When electrons in In2Li2SiS6 (space group Cc) is calculated with HSE06 + spin-orbit coupling, the highest power factor over relaxation time (300 K) is 2.5 ×10¹⁰ W/(m K² s), the highest power factor over relaxation time (600 K) is 6.8 ×10¹⁰ W/(m K² s) and the highest power factor over relaxation time (900 K) is 11 ×10¹⁰ W/(m K² s).